Computed values

Formula  Symmetry  System  Functional  Remark  Result
ScGe2  Cmcm  -  PET-OMAD-S (machine-learned potential)  -  cell volume per atom 18 Å3/atom
NbCoMo4  Cmm2  on the lattice of NbWMo4  vdW-DF-cx  -  magnetic moment per atom 0.2 μ_B/atom
c-Hf3N4  -  -  DFT (r2SCAN)  without LO-TO splitting  highest phonon wavenumber at q = 0 (without LO–TO splitting) 703 1/cm
Ti4Ta4SiGe3  Amm2  +1.2% biaxial strain in the (100) plane  MACE-MPA-0 (machine-learned potential)  without LO-TO splitting  highest phonon wavenumber at q = 0 (without LO–TO splitting) 327 1/cm
SrPd2Al3  P6/mmm  -  LAK  -  cell volume per atom 19 Å3/atom
CsHgInF6  P312  -  DFT-PBEsol  -  lowest q = 0 optical phonon frequency ν_opt (minus sign if imaginary) 49.18 1/cm; average ε_∞ 2.264; static refractive index n(0) averaged over directions 1.505; signed birefringence (n_ε − n_ω) -0.088
Si4C3Ge  I-42m  at 5 GPa  DFT-PBEsol  -  cell volume per atom 12 Å3/atom
AgAl3  Pmmm  on the lattice of NiAl3  BEEF-vdW  -  electronic DOS in a window of about ±0.2 eV centered on the Fermi energy 0.327 states/eV per atom; ⟨v_F⟩ 10.59 10⁵ m/s
Ba2Ag  R-3m  -  PET-OMAD-S (machine-learned potential)  -  B_0 10 GPa
CoNi3Ga4Ge4  I-42m  -  PET-OMat-S (machine-learned potential)  -  formation enthalpy -0.2 eV/atom
Fe2Co3Pd  P4mm  -  GAM  -  magnetic moment per atom 2.0 μ_B/atom
Rb5H4Cl  Immm  -  SOGGA  without LO-TO splitting  highest phonon wavenumber at q = 0 (without LO–TO splitting) 674 1/cm
Ag2ScInS4  I-4  +1.2% shear strain between [001] and [100]  PET-MAD-S 1.6 (machine-learned potential)  -  total energy per atom referenced to zero strain 0.208 meV atom⁻¹; σ_shear 0.204 GPa
stannite-type Ag2ZnSnS4  -  -  CAM-B3LYP  without LO-TO splitting  highest phonon wavenumber at q = 0 (without LO–TO splitting) 350 1/cm
Li6Br2ICl3  P1  -  hybrid DFT (HSE06)  -  computed VBM–CBM gap 5.9 eV
CsSbSTe  R3m  -  PBEsol+D3(BJ)  -  computed minimum vertical band gap 1.390 eV